Calculated properties

compound	symmetry	method	result
ZrTaC2	R-3m	Ziman's formula (on r²SCAN's electron-phonon coupling, with PBEsol's spin-orbit correction)	relative increase in electron-phonon resistivity with temperature at room temperature in r²SCAN (spin-orbit correction included, if any) 0.447 % per K
Ir4Fe5	I4/mmm, tetragonal	r²SCAN	ρ_calc 14.58 g/cc; energy relative to competing phases 40 meV/atom; atomisation energy per atom 5.91 eV per atom; Fermi-level density of states 0.38 per eV per atom
Re2AlSi3	P4mm	r²SCAN	bulk modulus B0 234 GPa
ScTa3O9	P21/m	DD-r²SCANH with spin-orbit coupling	energy by which the lowest direct gap exceeds the band gap with the DD-r2SCANH functional 0.09 eV